Calculated properties

Task: estimate the r2SCAN result for Ca_{Hf}-Ca_{Hf} in monoclinic HfO2.
Answer: metastable E(4−/3−) - E_VBM 0.96 eV

Q: What does HSE06 give for F_{O}-Mg_{Ti} in rutile (TiO2) (remark: sensitive to the host's soft mode; the host may rearrange around F_O–Mg_Ti(+1))?
A: The metastable E(0/+) - E_VBM is 0.61 eV and the metastable E_CBM - E(0/+) is 2.77 eV.